| Compound | Space group | System | Method | Remark | Surface energy σ [J m⁻²] |
|---|---|---|---|---|---|
| SrIn$_{3}$(10$\bar{1}$1) slab | P6$_{3}$/mmc | - | PBEsol | - | 0.65 |
| Pd$_{5}$Si(20$\bar{1}$) slab | C2/m | - | r2SCAN | - | 1.57 |
| YNi4Zn8 | I4/mmm | (101) surface, no spin | r2SCAN | - | 1.56 |
| pyrite-type ruthenium ditelluride(110) slab | - | - | r2SCAN+rVV10 | - | 1.43 |
| Zr$_{4}$ZnSi(112) slab | P4/mcc | - | r2SCAN | - | 1.88 |
| Ba3Ir4In4 | I-43m | (110) surface | r2SCAN | - | 0.81 |
| ErPt2Si2 | P4/nmm | (112) surface | r2SCAN | - | 1.29 |
| CaPdSn$_{2}$(021) slab | Cmcm | - | r2SCAN | - | 0.61 |
| AgMg$_{2}$AlSe$_{4}$(001) slab | I$\bar{4}$2m | - | r2SCAN | - | 0.65 |
| Na$_{8}$Tl$_{7}$Ni$_{8}$SbF$_{48}$(0001) slab | P3 | - | r2SCAN | perhaps lowered by a distortion | 0.30 |
| Ca$_{2}$Pd$_{3}$(103) slab | Immm | - | r2SCAN | - | 1.03 |
| Ti$_{3}$CuO(010) slab | Cmcm | - | r2SCAN+rVV10 | - | 2.30 |
| Zr$_{3}$Ru$_{4}$In(01$\bar{1}$5) slab | R$\bar{3}$m | - | r2SCAN | - | 2.31 |
| Mg$_{3}$Ta$_{2}$O$_{8}$(010) slab | C2/c | - | r2SCAN | - | 0.80 |
| double perovskite Ca$_{2}$ScSbO$_{6}$(10$\bar{1}$) slab | - | - | r2SCAN | - | 1.47 |
| Cs$_{12}$Ir$_{3}$VF$_{28}$(010) slab | Immm | - | r2SCAN | - | 0.21 |
| Lu$_{3}$GeSe$_{2}$(105) slab | Immm | - | r2SCAN+rVV10 | - | 0.96 |
| zinc-blende HgSe | F-43m | (210) surface | r2SCAN+rVV10 | perhaps lowered by a distortion | 0.34 |
| Mg7SiN6 | Ibam | (233) surface | r2SCAN | perhaps lowered by a distortion | 1.64 |
| Ti$_{11}$O$_{18}$(12$\bar{3}$) slab | P1 | - | r2SCAN | - | 1.29 |
| Sc$_{6}$WO$_{12}$(0001) slab | R$\bar{3}$ | - | r2SCAN | - | 0.89 |
| WC-type ZrSe(11$\bar{2}$0) slab | P$\bar{6}$m2 | - | r2SCAN+rVV10 | - | 1.79 |
| Nb$_{10}$C$_{7}$(131) slab | C2/m | - | r2SCAN | - | 2.43 |
| Ba$_{2}$Ni$_{2}$Zn(0001) slab | R$\bar{3}$m | - | r2SCAN | - | 0.22 |